Crystal  Method  Remark  Result
aluminum antimonide (110) [F4̄3m] contacted by copper germanium telluride (010) [Imm2]  r2SCAN+rVV10 with HSE06 band edges  this method failed a lab check: a barrier's change between two metals on one substrate  n-type Schottky barrier 1.47 eV; p-type Schottky barrier 0.0835 eV
Fd-3m Ge(100) on F-43m BN(100)  r2SCAN+rVV10  -  shortest nearest-neighbor distance across the interface 1.85 Å
Pnma NaMgF3(010) on I41/amd TiO2(112)  r2SCAN+rVV10 with HSE06 band edges  -  valence-band offset (NaMgF₃ minus TiO₂) -1.95 eV; conduction-band offset (NaMgF₃ minus TiO₂) 4.06 eV
bismuth oxyiodide (001) [P4/nmm]/tellurium dioxide (100) [P4₁2₁2] stack  r2SCAN+rVV10  -  work of separation (WoS) 0.203 J/m2; shortest nearest-neighbor distance across the interface 3.49 Å; interface dipole potential -0.0845 eV
P21/c La2Si2O7(011) on F-43m AlP(110)  r2SCAN+rVV10 with HSE06 band edges  -  valence-band offset (La₂Si₂O₇ minus AlP) -2.19 eV; conduction-band offset (La₂Si₂O₇ minus AlP) 2.49 eV
P63/mmc BN(0001) on Pnma GeSe(100)  r2SCAN+rVV10  -  work of separation (WoS) 0.340 J/m2; shortest nearest-neighbor distance across the interface 3.44 Å; interface dipole potential -0.272 eV
molybdenum diselenide (0001) [P6₃/mmc]/Al₅C₃N(0001) [P6₃/mmc] stack  r2SCAN+rVV10  -  work of separation (WoS) 0.582 J/m2; shortest nearest-neighbor distance across the interface 2.83 Å; interface dipole potential 0.116 eV
copper cadmium germanium selenide (001) [I4̄2m]/alumina(100) [C2/m] stack  r2SCAN+rVV10  -  work of separation (WoS) 0.391 J/m2; shortest nearest-neighbor distance across the interface 2.33 Å; interface dipole potential 0.316 eV